Within HSE06, Mn2FeN2 in I4/mmm is found to have a calculated band gap of 0.0 eV.
Within HSE06, NbFe3Al2 in C2/m, no. 12 is found to have a calculated band gap of 0.0 eV.
MnFeV4O12 in C2 was studied in HSE06, where its calculated band gap equals 1.8 eV.
K6NpO6 in R-3 was studied in HSE06, where its calculated band gap equals 4.2 eV.
RbTl2Ni2F7 in I4/mmm, no. 139 was studied in HSE06, where its calculated band gap equals 5.0 eV.
CsBC3ClF9 in P213 was studied in r2SCAN, where its calculated band gap equals 7.4 eV.
K2CdZr3S8 in R3m, no. 160 was studied in HSE06, where its calculated band gap equals 2.0 eV.
CaSc2VO6 in P1, no. 1 was studied in HSE06, where its calculated band gap equals 3.0 eV.
Within HSE06, NiFeSe4 in C2/m is found to have a calculated band gap of 0.0 eV.
Within r2SCAN, Sc5Co2IrIn2 in P4/mbm, no. 127 is found to have a calculated band gap of 0.0 eV.
Within HSE06, FeRh4Pt in P4/mmm, no. 123 is found to have a calculated band gap of 0.0 eV.
Fr2Rb3H5 in C2/m was studied in r²SCAN+rVV10, where its calculated band gap equals 2.8 eV.